Calculated properties

[ωB97M-V//ωB97X-D3(BJ)] gas-phase dissociative ionization e⁻ + SnHEt3 → SnEt3 + H⁺ + 2 e⁻ (remark: not checked against measurements): thermochemical threshold energy at 0 K = 16.67 eV
[r2SCAN] (211) twin boundary in rutile SnO2: radius of the largest interstitial hole, to the nearest nucleus = 2.08 Å
[LDA] Ruddlesden-Popper Sr3Hf2O7, stress-free, space group Cmc21, the ideal Ruddlesden-Popper cell's axes a ≤ b (remark: not checked against measurements): mean polar displacement of Hf along a = 0.015 Å, mean polar displacement of Hf along b = 0.015 Å, mean polar displacement of Hf along c = 0.000 Å, ionic polarization from formal charges = 5.7 μC/cm²
[r2SCAN+rVV10] a 5-atom Ag cluster on monolayer MoS2, lowest form found, unreacted with the surface (remark: this method missed its lab check; the program warned about an electronic state): binding energy per atom against isolated adatoms (positive if bound) = 0.95 eV, energy to detach one atom as an isolated adatom = 1.29 eV, energy per atom relative to the bulk metal = 1.36 eV, binding energy per atom against free atoms (positive if bound) = 1.81 eV, energy to split into adsorbed clusters of 3 and 2 atoms = 1.55 eV